Computed values

r2SCAN predicts that Ga2Ge2O7 (P2_1/c) has a density ρ of 5.02 g/cc, an energy above the convex hull of competing phases of 56 meV per atom and a cohesion energy of 4.91 eV atom⁻¹. r2SCAN predicts that Al3Ga5GeO14 (R3) has a computed E_g of 3.91 eV. r2SCAN gives Ru4TiSi5 (P4/mmm) a net spin moment of 0.00 μ_B/atom. r2SCAN predicts that V_O^0 in spinel magnesium gallate (O-rich regime) has a formation enthalpy of 5.91 eV. r2SCAN gives ordered ScHf0.5Ti0.5Ir2 (I4/mmm) a net spin moment of 0.00 μ_B/atom. r2SCAN+rVV10 predicts that Sn3TiO8 (P2) has a computed E_g of 3.28 eV. r2SCAN predicts that SnZnCa2 (Fm-3m) has a net spin moment of 0.00 μ_B/atom. r2SCAN predicts that SnAl2S4 (I4) has a computed direct band gap of 2.40 eV. r2SCAN gives Mg3(PO4)2 (Cmce) a density ρ of 3.41 g/cc, an energy above the convex hull of competing phases of 58 meV per atom and a cohesion energy of 5.46 eV atom⁻¹. Experiment gives Mg3(PO4)2 (farringtonite, P21/c) a density of 2.76 g/cm³. r2SCAN gives the dilute limit of Cu doping in zirconium digermanide (Fddd) a solution energy of Cu relative to its pure element of 1.25 eV, an enthalpy of solution of Cu at saturation of 1.70 eV, a change in supercell volume due to one Cu atom of 0.3 Å³ and an enthalpy of solution at saturation relative to that from the pure element of 0.45 eV. r2SCAN+rVV10 predicts that Ba2La3Ru3 (P63/mcm) has a net spin moment of 0.00 μ_B/atom. the study of doping limits (r2SCAN, against HSE06's band edges) predicts that ordered Ge0.125Si0.875 (P6_3mc) has a VBM-referenced Fermi energy at the hole-doping limit of -1.35 eV and an n-type doping limit (E_CBM − E_F) of -1.28 eV.